DFT results

V_O near the Al$_2$O$_3$/In$_{0.5}$Ga$_{0.5}$As(001) interface (As-terminated In$_{0.5}$Ga$_{0.5}$As), 1.8 Å into the amorphous Al2O3 from interface 1, the upper As-terminated (001) face of In0.5Ga0.5As against Al2O3, at a site bonded to 4 Al, Fermi level at the VBM of In0.5Ga0.5As, against O2 molecules
functional: HSE06
remark: one site in one model; not checked against measurements
formation energy (charge 0): 6.22 eV
formation energy (charge -1): 7.45 eV
formation energy (charge -2): 8.35 eV